First-principles data

r2SCAN meta-GGA predicts that orthorhombic Pt4Ge in Cmmm has a calculated energy band gap of 0.00 eV.
HSE06 with spin-orbit coupling where it matters, at 300 K gives cubic BiMg2O4 in Fd-3m (remark: without spin-orbit coupling) an electron density-of-states effective mass (HSE06) of 0.71 m₀.
r2SCAN meta-GGA predicts that tetragonal ordered ZnTe0.5S0.5 in I-42d has a compression modulus of 62 GPa.
r²SCANh predicts that monoclinic TiSn7O16 in C2 has an average volume per atom of 11.5 Å3/atom.
r2SCAN meta-GGA gives a neutral In vacancy in InSb3Se6 in P21/m a vacancy-induced Δμ_tot of 0.00 Bohr magnetons.
r2SCAN meta-GGA gives orthorhombic La5RhGa2 in Pbam a magnetic moment per atom of 0.00 μ_B/atom.
r2SCAN meta-GGA predicts that the (103) surface of La2NiO4 in I4/mmm (no spin) has a vacuum work function of 4.60 eV.
r2SCAN meta-GGA gives cubic Hf2MoIr in Fm-3m a theoretical density of 15.34 g cm⁻³, a formation energy ΔEcp relative to the most competing phases of 12 meV/atom, a cohesive energy (E_coh) of 7.01 eV/atom and a DOS(EF) of 0.85 per eV per atom.
r2SCAN meta-GGA predicts that cubic perovskite BaMoO3 in Pm-3m has a shear modulus of elasticity of 96 GPa and a tensile modulus of 245 GPa. As measured, it has a shear modulus of 94 GPa (cubic perovskite).
r²SCAN+rVV10 gives Sr5V3O12F in P63/m a compression modulus of 80 GPa.
r²SCAN+rVV10 predicts that Tl2ZrS3 in P21/m has a shear modulus of elasticity of 19 GPa and a tensile modulus of 49 GPa.
r²SCAN+D4 gives the monoclinic HfTa2Te6 (20-1) surface in C2/m a vacuum work function of 4.71 eV.